First-principles data

tin monoxide (SnO) (Pmn2_1), F on the O site, substituted fraction x = 1/16
functional: revPBE+D3
calculated maximum bandgap in the neighbourhood of the Fermi energy: 1.126 eV
calculated energy of the lowest unoccupied state relative to the highest occupied state: 0.000 eV
experimental value: undoped SnO (P4/nmm): band gap = 0.7 eV (indirect, approximate)

GeBi2Te4 (R-3m)
functional: HSE06@PBE
calculated maximum bandgap in the neighbourhood of the Fermi energy: 0.874 eV
calculated energy of the lowest unoccupied state relative to the highest occupied state: 0.874 eV
experimental value: band gap = 0.2 eV (0 K)

Ta-V compound Ta3V (P2/m), neutral vanadium-on-Ta antisite defect (14-fold site), biaxial ε∥ = -0.8% in (001) ({211} in cubic indices), 32 atoms/cell, Ta-rich chemical potentials
functional: SevenNet-0 (machine-learned potential)
defect formation enthalpy ΔHf: -0.36 eV

spinel Sc2MnSe4, neutral Sc vacancy, supercell of 28 atoms
functional: GGA-PBEsol
net spin magnetisation per cell: 17 Bohr magnetons
maximum local spin moment: 4.002 Bohr magnetons

InGa3Se2S2 (P3m1), P substituting for S (next to 3 Ga), 1 in 8
functional: PBE+D3(BJ)
length of lattice vector a: 3.768 Å
lattice constant c: 15.70 Å
average distance from the dopant site to its 3 nearest neighbors: 2.343 Å
volumetric strain based on volume per atom: -0.703 %

FeCoB2 (iron cobalt boride) (Pmn2_1)
functional: GGA-PBE
D(E) averaged from about 0.4 eV below to about 0.4 eV above EF: 0.669 states/eV per atom
electron spin polarization in an energy window around EF: -48.09 %
maximum local spin moment: 1.210 Bohr magnetons

(11-20) In5As3Sb2 surface (R3m), film 6.6 angstroms in thickness
functional: PBE+D3(BJ)
remark: doubtful: it includes the strain energy of another functional's geometry
surface energy γ: 0.58 J/m²

SnGeO4 (Cmmm), neutral Ge-on-Sn antisite defect, 24 atoms per supercell, pure elements as reference
functional: MACE-MPA-0 (machine-learned potential)
defect formation enthalpy ΔHf: 0.25 eV